DFT results

Q: What does DFT (r2SCAN) give for ScHf2Zr2 [C2/m]?
A: The atomic volume is 23 Å³ per atom.

Task: estimate the PET-OMat-S (machine-learned potential) result for ordered In0.5Ga0.25Al0.25P [Cm] (ε_biax = -2.4% in the (100) plane).
Answer: atomic volume 23 Å³ per atom

Task: estimate the DFT (LDA) result for Al2SSe2 [I41md].
Answer: atomic volume 26 Å³ per atom

Q: What does DFT (r2SCAN) give for Cd2Zn4SeTe5 [P3m1]?
A: The atomic volume is 30 Å³ per atom.

Task: estimate the PET-OMat-S+D3(BJ) (machine-learned potential) result for ScSbO4 [Cmmm].
Answer: atomic volume 12 Å³ per atom

Q: What does r2SCAN+D3(BJ)-ATM give for KBr2 [R-3m]?
A: The atomic volume is 44 Å³ per atom.

Task: estimate the PET-MAD-S 1.6 (machine-learned potential) result for Na2LiOCl [P4/mmm].
Answer: atomic volume 16 Å³ per atom

Task: estimate the SG4 result for Hg2SeTe [P3m1].
Answer: atomic volume 32 Å³ per atom

Q: What does DFT (PBEsol) give for ordered Ge0.5Si3.5C [R3m] (pressurized to 4 GPa)?
A: The atomic volume is 16 Å³ per atom.

Task: estimate the TM result for Pd2In3 [P-3m1] (ε_biax = -0.8% in the (0001) plane).
Answer: atomic volume 19 Å³ per atom

Task: estimate the r2SCAN+rVV10 result for BaAuIn3 [I4mm].
Answer: atomic volume 27 Å³ per atom

Task: estimate the DFT (r2SCAN) result for ordered Mg0.4Hg0.4Zn0.2S [I-4m2].
Answer: atomic volume 23 Å³ per atom